hexagonal lanthanum oxide (P-3m1, No. 164), (V_O–H_i) defect complex, charge -3, spin 1, on the O site with 4 La at a mean 2.39 Å, about C3v symmetry, nucleus: La with 6 O at 2.41 to 2.87 Å, 3.71 Å from the atom with the most spin by DD-PBE0 on HSE06 geometries (remark: hardly checked against measurements for such a metal; not fully relaxed; the orbital term is left out, and may be large; the isotropic part lacks core polarization) -> ¹³⁹La Fermi contact hyperfine coupling -87.2 MHz, ¹³⁹La dipolar hyperfine term A_dip (A∥ = A_iso + 2A_dip) 1.65 MHz